Simulation summary

MgZn2Br6·6H2O (Immm) by r²SCAN+rVV10 -> me* (DOS) 0.39 m0, effective density of states at the conduction band edge at room temperature 6.1e+18 per cm³, spacing of the two lowest CBs 0.64 eV, effective hole mass 3.3 m0, hole density-of-states effective mass 4.9 m0, effective valence band density of states (300 K) 2.7e+20 per cm³